compound & system & functional & remark & stable charge state q for E$_{F}$ anywhere in the GaAs band gap [e] \\
\hline
O vacancy complexed with 2 H near the Al$_{2}$O$_{3}$/As-terminated GaAs(001) heterointerface & 1.8 Å into the amorphous Al2O3 from interface 1, the upper As-terminated (001) face of GaAs against Al2O3 & TASK & one site in one model; shallow levels aren't counted & 0.00 \\